First-principles data

With r2SCAN, quasi-harmonic to first order, we obtain for Ag4Zn in Pnma, no. 62 a direction-averaged linear expansion coefficient α_L(300 K) computed with the r2SCAN functional of 21.5 10⁻⁶/K, a r2SCAN Grüneisen parameter γ at room temperature of 2.68 and a thermal pressure coefficient αK_T at room temperature calculated with r²SCAN of 6.54 MPa/K.

Calculations on GeInTe in R-3m, no. 166 with DFT-HSE06 yield a calculated E_g of 0.0 eV.

With DFT-HSE06, we obtain for As5Ga in Pbam, no. 55 (carriers: electrons) a minimum vertical separation between the two lowest conduction bands near the CBM (HSE06, up to 5 eV) of 0.00 eV and a limited density-of-states mass m_d for electrons with the HSE06 hybrid functional of 0.48 m_0.

Calculations on CuLi2O2 in Immm, no. 71 (temperature: 300) with Boltzmann equation in PET-MAD, on a structure that the potential relaxed and DFT didn't yield a κ_C/(κ_P + κ_C) at room temperature (phonon BTE, ML potential) of 2.37 %, a fractional four-phonon scattering rate Γ_4/Γ_tot of heat-carrying phonons at room temperature from the Boltzmann transport equation (BTE) using an ML interatomic potential of 6.8 %, a thermal-conductivity-weighted median phonon mean free path at room temperature from the BTE with a machine-learning interatomic potential of 23.5 nm, a phonon thermal conductivity along a at room temperature from the BTE with MLIP force constants of 11.64 W/m·K, a MLIP-based phonon thermal conductivity in the b direction at room temperature from Boltzmann transport theory of 19.85 W/m·K and a κ_ph ∥ c (300 K, BTE, ML potential) of 13.04 W/m·K.

Calculations on O2PdZn in P42/mmc, no. 131 (temperature: 900, bands: hse06, carriers: electrons, doping: 19) with strained cells' stresses (r2SCAN) yield a P-wave modulus (AMSET input) of 210 GPa.

Calculations on Al6GeSc3Zn2 in Pmmm, no. 47 with DFT-PBEsol yield a calculated density of 4.18 g cm⁻³, an energy relative to competing phases of 11 meV/atom and a total density of states (TDOS) at E_F of 0.36 per eV per atom.

Calculations on the (001) CRhY surface in P42/mmc, no. 131 with DFT-r2SCAN yield a surface energy γ of 1.6 J m-2.

With DFT-r2SCAN, we obtain for H5HoNiSr in P21/c, no. 14 a calculated density of 5.40 g cm⁻³ and an energy relative to competing phases of 11 meV/atom.

Calculations on KNbS2 in P63/mmc, no. 194 with DD-r2SCANH with spin-orbit coupling yield a calculated E_g of 1.1 eV.

Calculations on BeSi2 in Cmcm, no. 63 with DFT-r2SCAN yield a ΔH_f of 0.4 eV/atom.

Calculations on MgSb2Te4 in R-3m, no. 166 with r2SCAN+D4 yield a net spin moment of 0.0 μB per atom.

With DFT-r2SCAN, we obtain for the (001) AgBi2NaPdTi surface in I212121, no. 24 (remark: may be polar) a surface energy γ of 0.6 J m-2.

Calculations on Ho4Sb3 in I4/mmm with DFT-PBEsol yield a shear modulus G of 37 GPa and a Young's modulus of 93 GPa.

With DFT-r2SCAN, we obtain for B3CuS3Se in Immm, no. 71 a calculated density of 3.82 g cm⁻³, an energy relative to competing phases of 80 meV/atom and an E_coh of 4.56 eV/atom.

With r2SCAN+rVV10, we obtain for S2Sn in Fd-3m, no. 227 an incompressibility of 47 GPa. In experiments on S2Sn (berndtite, P-3m1), the bulk modulus is 29 GPa (single crystal, isothermal, linear P-V fit to 5 GPa, static compression).

Calculations on the (001) Hf7O16Ti surface in P1, no. 1 with DFT-r2SCAN yield a surface energy γ of 1.5 J m-2.

Calculations on CRe8W in R3m, no. 160 with DFT-r2SCAN yield an atomic volume of 14 Å3/atom.

Calculations on Ge5P12Se5 in P21/m with r2SCAN+rVV10 yield a net spin moment of 0.0 μB per atom.

With DFT-HSE06, we obtain for SrTa2N4 in P63 a ΔH_f of -1.2 eV/atom.

With DFT-r2SCAN, we obtain for NO2Ti2 in C2/m, no. 12 an atomic volume of 11 Å3/atom.

With Boltzmann equation in r2SCAN+U, we obtain for LiNiO2 in C2/m, no. 12 (temperature: 300) (remark: without scattering by spins) a κ_l,avg at room temperature from r²SCAN+U of 15.6 W/m·K, a lattice thermal conductivity along the least conductive direction at room temperature (BTE, r2SCAN+U) of 5.67 W/m·K and a lattice thermal conductivity anisotropy κ_max/κ_min at room temperature (r2SCAN+U, BTE) of 4.95.

Calculations on the (100) CoNiP6 surface in C2/m, no. 12 (treated as non-magnetic) with DFT-r2SCAN yield a surface energy γ of 1.1 J m-2.

With DFT-r2SCAN, we obtain for the (01-12) Mg2NPb surface in R-3m, no. 166 a vacuum work function of 4.0 eV.

Calculations on FKO10V4 in Cmc21, no. 36 (temperature: 300) with DFT-HSE06 yield a lattice thermal conductivity along the c axis at room temperature (BTE, HSE06) of 1.61 W/m·K.

Calculations on tetragonal PdS with DFT-HSE06 yield a ΔH_f of -0.5 eV/atom. Experiment gives it a formation enthalpy of -77 kJ/mol, or -0.399 eV/atom (tetragonal).

With Boltzmann equation in PET-MAD, on a structure that the potential relaxed and DFT didn't, we obtain for Ag3Li3Lu6Mg20S32 in R32, no. 155 (temperature: 300) a Tr(κ_L)/3 at room temperature (BTE, ML interatomic potential) of 1.28 W/m·K, a lattice thermal conductivity along the most conductive direction at room temperature from the Boltzmann transport equation with a machine-learned potential of 1.35 W/m·K, a lattice contribution to the thermal conductivity at room temperature, minimized over direction (Boltzmann equation, ML interatomic potential) of 1.25 W/m·K, a lattice thermal conductivity anisotropy ratio κ_max/κ_min at room temperature (BTE, machine-learned potential) of 1.08, an isotopically pure mean κ_L at room temperature (MLIP, BTE) of 1.28 W/m·K and an average phonon linewidth-to-frequency ratio at room temperature from the Boltzmann transport equation with a machine-learned interatomic potential of 4.40 %.

Calculations on the (11-20) AlO3Sc surface in R3m, no. 160 with DFT-r2SCAN yield a surface energy γ of 1.5 J m-2.

Calculations on CrB-type ScSi in Cmcm, no. 63 with r2SCAN, from the optical spectrum yield a plasma frequency of the conduction electrons of 4.01 eV.

With r2SCAN, from the Fermi surface, we obtain for As2Fe2Ga in Pm, no. 6 an average plasma frequency of 1.82 eV.

Calculations on HfO8Sn3 in Cmmm, no. 65 with DFT-HSE06 yield a calculated E_g (direct) of 3.72 eV and a calculated band-gap energy (incl. SOC) of 3.72 eV.

Calculations on Al4C5Hf2 in R-3m, no. 166 with DFT-r2SCAN yield a ΔH_f of -0.5 eV/atom.

With Boltzmann equation in PET-MAD, on a structure that the potential relaxed and DFT didn't, we obtain for BaN8Si2Sr2Ta2 in Pca21, no. 29 (temperature: 300) a κ_C/(κ_P + κ_C) at room temperature (phonon BTE, ML potential) of 42.48 %, a fractional four-phonon scattering rate Γ_4/Γ_tot of heat-carrying phonons at room temperature from the Boltzmann transport equation (BTE) using an ML interatomic potential of 11.5 %, a thermal-conductivity-weighted median phonon mean free path at room temperature from the BTE with a machine-learning interatomic potential of 13.2 nm, a phonon thermal conductivity along a at room temperature from the BTE with MLIP force constants of 1.00 W/m·K, a MLIP-based phonon thermal conductivity in the b direction at room temperature from Boltzmann transport theory of 1.02 W/m·K and a κ_ph ∥ c (300 K, BTE, ML potential) of 1.32 W/m·K.